Simulation summary

Compound & Method & Crystal density [g/cm^3] & Average nearest-neighbor distance [Å] & Unit-cell edge length a [Å] & c-axis length [Å] & Cd-site bond length averaged over the 6 nearest neighbours [Å] & expt. \\
\hline
ilmenite CdSnO$_{3}$ & PBEsol & 7.143 & 2.090 & 5.484 & 14.95 & 2.339 & a = 5.453, c = 14.96 Å (ilmenite, 298 K); CdSnO3 (perovskite type, Pnma): density = 7.615 g/cm³ (X-ray cell volume) \\